First-principles data

When MAX-phase V2GaC is calculated with DFT-r2SCAN, the heat of formation is -0.59 eV atom⁻¹.
When orthorhombic gallium iron oxide (Pna21, no. 33) is calculated with r²SCAN+U, the heat of formation is -1.93 eV atom⁻¹.
We ran DFT-r2SCAN on ZnBeSi2N4 (Pc, no. 7) and found that its heat of formation is -1.15 eV atom⁻¹.
We ran DFT-r2SCAN on palladium(II) selenate (C2/c, no. 15) and found that its heat of formation is -0.55 eV atom⁻¹.
We ran r²SCAN+rVV10 on Y6Ir5 (C2/m, no. 12) and found that its heat of formation is -0.74 eV atom⁻¹.
When La3Pd4 (R-3, no. 148) is calculated with DFT-r2SCAN, the heat of formation is -0.86 eV atom⁻¹.
We ran r²SCAN+U on Li5MnF8 (Cmmm, no. 65) and found that its heat of formation is -3.03 eV atom⁻¹.
When LuNbN2 (Pnma, no. 62) is calculated with DFT-r2SCAN, the heat of formation is -1.62 eV atom⁻¹.
When Ru3Sn7 (Im-3m, no. 229) is calculated with DFT-r2SCAN, the heat of formation is -0.17 eV atom⁻¹.
When KCu2Se2 (I4/mmm) is calculated with r²SCAN+rVV10, the heat of formation is -0.64 eV atom⁻¹.
When Ti2Ge (P63/mmc, no. 194) is calculated with rev-vdW-DF2, the heat of formation is -0.58 eV atom⁻¹.
When CuZn2GaS4 (I-42m) is calculated with DFT-r2SCAN, the heat of formation is -0.85 eV atom⁻¹.
We ran DFT-r2SCAN on Na2MgGeTe4 (I-42m, no. 121) and found that its heat of formation is -0.73 eV atom⁻¹.
We ran DFT-r2SCAN on CrRh3 (P-6m2, no. 187) and found that its heat of formation is -0.05 eV atom⁻¹.
When Sc8ZrN6 (R-3, no. 148) is calculated with DFT-r2SCAN, the heat of formation is -1.73 eV atom⁻¹.
We ran r²SCAN+rVV10 on AgAlSeS (Cc, no. 9) and found that its heat of formation is -0.80 eV atom⁻¹.